Computed values

When Zr2WO6F2 in Cmm2 is calculated with r2SCAN+rVV10, the total magnetic moment per atom is 0.0 μB per atom.
When LiYI4 in P2/m is calculated with r2SCAN+rVV10, the total magnetic moment per atom is 0.0 μB per atom.
When monoclinic LiZnAuCl4 in P2 is calculated with r2SCAN+rVV10, the total magnetic moment per atom is 0.0 μB per atom.
When hexagonal Nb4AlGeC2 in P-6m2 is calculated with r2SCAN meta-GGA, the total magnetic moment per atom is 0.0 μB per atom.